Relaxed structures from a DFT study of the aqueous equilibrium [Sn(C2O4)(OH)2(H2O)2] ⇌ [Sn(C2O4)(OH)3(H2O)]⁻ + H⁺; ligand, in any protonation state: oxalate

They can include metastable forms and fragments. Learned potentials proposed many of the starting structures.

A dissolved species (2 C, 5 H, 8 O and 1 Sn atoms, charge -1, singlet), relaxed in B3LYP-D4 in a continuum of water:
16
pbc="F F F"
Sn 0.22 -0.509 -0.553
O -0.868 1.326 -0.301
C -0.307 2.238 0.421
O -0.777 3.347 0.648
C 1.08 1.835 1.029
O 1.48 0.644 0.726
O 1.695 2.627 1.733
O 1.237 0.164 -2.163
O 1.32 -2.101 0.017
O -1.299 -1.354 -1.577
O -0.927 -0.925 1.411
H 0.866 -0.201 -2.982
H 1.056 -2.886 -0.489
H -1.056 -1.871 1.598
H -1.91 -1.816 -0.982
H -1.809 -0.517 1.465

A dissolved species (2 C, 3 H, 7 O and 1 Sn atoms, charge -1, singlet), relaxed in B3LYP-D4 in a continuum of water:
13
pbc="F F F"
Sn 0.465 -0.595 0.069
O 0.225 1.359 0.913
C -0.767 2.06 0.473
O -1.055 3.192 0.838
C -1.63 1.343 -0.616
O -1.229 0.142 -0.923
O -2.595 1.897 -1.116
O 2.275 0.004 -0.515
O 0.276 -1.299 1.924
O 0.2 -2.256 -1.039
H 2.687 -0.669 -1.082
H 0.256 -2.27 1.915
H 0.892 -2.908 -0.842

A dissolved species (2 C, 5 H, 8 O and 1 Sn atoms, charge -1, singlet), relaxed in B3LYP-D4 in a continuum of water:
16
pbc="F F F"
Sn -0.203 0.304 -0.628
O 1.789 -2.914 1.057
C 1.042 -2.007 0.709
O 1.309 -1.137 -0.207
C -0.358 -1.838 1.394
O -1.065 -0.851 0.952
O -0.703 -2.612 2.279
O 1.198 1.351 -1.633
O -0.913 -0.913 -2.082
O -1.759 1.575 -0.442
O 0.738 1.317 1.237
H 0.795 2.108 -2.087
H -1.716 -0.538 -2.475
H -1.581 2.405 -0.912
H 0.087 1.708 1.845
H 1.34 2.041 0.992

A dissolved species (2 C, 5 H, 8 O and 1 Sn atoms, charge -1, singlet), relaxed in B3LYP-D4 in a continuum of water:
16
pbc="F F F"
Sn -0.332 -0.09 -0.466
O 0.652 0.782 1.244
C 1.232 -0.045 2.046
O 1.836 0.269 3.066
C 1.13 -1.558 1.639
O 0.479 -1.794 0.548
O 1.653 -2.414 2.345
O -1.253 -1.089 -1.958
O -2.009 -0.018 0.655
O 1.311 0.263 -1.59
O -0.888 2.031 -1.022
H -0.648 -1.234 -2.703
H -2.761 -0.363 0.149
H 2 0.699 -1.063
H -0.559 2.334 -1.887
H -1.842 2.226 -1.003

A dissolved species with 12 outer waters (2 C, 29 H, 20 O and 1 Sn atoms, charge -1, singlet), relaxed in B3LYP-D4 in a continuum of water:
52
pbc="F F F"
Sn -0.625 -0.186 -0.328
O 1.371 -3.648 0.811
C 0.615 -2.701 0.596
O 0.799 -1.795 -0.298
C -0.68 -2.533 1.455
O -1.389 -1.502 1.167
O -0.956 -3.346 2.337
O 0.579 0.901 -1.548
O -1.654 -1.179 -1.772
O -2.089 1.151 0.126
O 0.59 0.524 1.36
H 0.028 1.368 -2.226
H -2.399 -0.651 -2.102
H -1.684 2.002 0.402
H 0.044 0.891 2.126
H 1.16 1.289 1.058
O -3.388 1.459 -2.21
H -3.014 1.424 -1.288
H -4.128 2.082 -2.175
O 4.418 1.602 0.402
H 4.417 0.74 -0.094
H 5.131 2.123 0.002
O 1.867 2.539 0.168
H 1.514 2.061 -0.625
H 2.825 2.292 0.226
O -2.161 -3.768 -1.133
H -2.205 -4.245 -1.974
H -2.004 -2.823 -1.388
O 4.389 -0.705 -1.017
H 4.24 -1.586 -0.6
H 3.702 -0.633 -1.723
O 2.428 -0.473 -2.933
H 1.725 0.038 -2.447
H 2.693 0.096 -3.67
O -1.026 2.13 -3.425
H -1.926 1.968 -3.045
H -0.921 3.093 -3.418
O -0.822 1.726 3.24
H -0.859 2.518 2.662
H -1.723 1.325 3.152
O -3.259 0.591 2.628
H -3.208 -0.355 2.89
H -2.941 0.642 1.698
O -3.132 -2.041 3.685
H -2.427 -2.56 3.237
H -3.944 -2.548 3.534
O 4.025 -3.237 0.09
H 3.075 -3.414 0.285
H 4.266 -3.892 -0.581
O -0.685 3.478 1.046
H 0.246 3.356 0.765
H -0.894 4.408 0.874
